{"formula": "α-cristobalite SiO2(101) with a single-silanol density of 4.9 nm⁻²", "case": "band of the antisymmetric C-H stretch of CH3 bonded to C (2 modes per cell) at the reacting site after the step O-SiMe3* + ZnEt2 → O-ZnEt* + SiMe3Et (earlier: SiMe3(NMe2) binds at O-H and loses NMe2 as HNMe2), 1.6 nm² per periodic cell", "xc": "rev-vdW-DF2", "remark": "the product may have lower forms", "mean bond distance of the stretching bonds [Å]": 1.102}
{"formula": "otherwise H-covered Si(110)", "case": "band of the Si-H stretch of SiH bonded to three Si (mixed with the As-H stretch of AsH2 bonded to Si; 3 modes per cell) at the reacting site after the step AsH3(g) → AsH2* + H* (at two bonded surface atoms (bare Si and bare Si)), 1.3 nm² cell", "xc": "rev-vdW-DF2", "remark": "the product may have lower forms", "mean bond distance of the stretching bonds [Å]": 1.506}